Calculated properties

| compound | space group | case | theory | remark | DOS near EF (about ±0.2 eV) [states/eV per atom] |
|---|---|---|---|---|---|
| HfTiGe | P4/nmm | with the lattice vectors of HfTiSi | r2SCAN | - | 0.741 |
| Ni3Fe | Pmmn | - | GAM | doubtful: the average over energy may be far from the value at the Fermi level itself, and can even change the other way | 0.864 |